compound; symmetry; theory; result
Sr3Cr2O8; No. 1; r²SCAN+U; "nearest neighbours (Cr–O) 1.68 Å; nearest neighbours (Sr–O) 2.43 Å"
ErIrGa; No. 62; r²SCAN; "nearest neighbours (Ir–Ga) 2.58 Å; nearest neighbours (Er–Ir) 2.83 Å"
Sc5Ag4Zn; P4/mmm; r²SCAN; "nearest neighbours (Sc–Zn) 2.90 Å; nearest neighbours (Sc–Ag) 2.95 Å"
Hf4NiSi; P4/mcc; r²SCAN; "nearest neighbours (Ni–Ni) 2.60 Å; nearest neighbours (Si–Si) 2.60 Å; nearest neighbours (Hf–Ni) 2.73 Å"